Computed values

* rhombohedral Bi2CaZr [R-3m, No. 166]: HSE06 hybrid DFT calculated VBM–CBM gap 0.00 eV
* trigonal Cu2F9NiTl3 [P-3m1, No. 164]: HSE06 hybrid DFT calculated VBM–CBM gap 2.41 eV
* monoclinic AuO7Y4 [C2/m, No. 12]: r2SCAN meta-GGA calculated VBM–CBM gap 0.00 eV
* tetragonal CFeInMn2 [P4/mmm, No. 123]: r2SCAN meta-GGA calculated VBM–CBM gap 0.00 eV
* orthorhombic Ba3S4Sn [Pmm2, No. 25]: HSE06 hybrid DFT calculated VBM–CBM gap 1.29 eV
* KNdSiSe4 [P21]: HSE06 hybrid DFT (remark: 4f levels left out) calculated VBM–CBM gap 2.95 eV
* orthorhombic O4S3Sc4 [Amm2, No. 38]: HSE06 hybrid DFT calculated VBM–CBM gap 2.59 eV
* trigonal C3Ti2Zr [P-3m1, No. 164]: HSE06 hybrid DFT calculated VBM–CBM gap 0.00 eV
* Cs3Sr4F12 [Im-3]: HSE06 hybrid DFT calculated VBM–CBM gap 0.00 eV
* cubic FeMg2O4 [Fd-3m, No. 227]: HSE06 hybrid DFT calculated VBM–CBM gap 0.00 eV
* monoclinic BBiPt3 [C2/m, No. 12]: HSE06 hybrid DFT calculated VBM–CBM gap 0.00 eV
* orthorhombic F10V3 [Pmma, No. 51]: r2SCAN+U calculated VBM–CBM gap 0.00 eV
* Sc6CSb2 [Fm-3m]: r2SCAN meta-GGA calculated VBM–CBM gap 0.00 eV
* rhombohedral Cl8CsTlZn2 [R-3, No. 148]: HSE06 hybrid DFT calculated VBM–CBM gap 2.57 eV
* ScMgAuZn [F-43m]: r2SCAN meta-GGA calculated VBM–CBM gap 0.00 eV
* monoclinic Mn2Na3Te6Zr [C2/m, No. 12]: HSE06 hybrid DFT calculated VBM–CBM gap 0.00 eV